DFT results

Compound & Space group & Case & Theory & Remark & Hole conductivity effective mass (directional harmonic mean) [mₑ] \\
\hline
powellite (calcium molybdenum oxide) & - & - & rMS-RPBEl & - & 2.263 \\
CsRbLi2GeO4 & P-1 & - & GGA-PBEsol & doubtful & 4.082 \\
Ba6SSe3Te2 & C2/m & - & WC & - & 0.439 \\
aluminium nitride & - & +1.12% shear strain between [11-20] and [1-100] & WC & - & 0.695 \\